- HfCdAg₂S₂Te₂ (space group Fmm2, #42): PET-OMat-S (machine-learned potential) lowest optical phonon at the zone centre (negative if imaginary) 28.39 cm⁻¹
- Ga₂ZnIr₃ (space group P4/mmm, #123): HSE06 lowest optical phonon at the zone centre (negative if imaginary) 74.14 cm⁻¹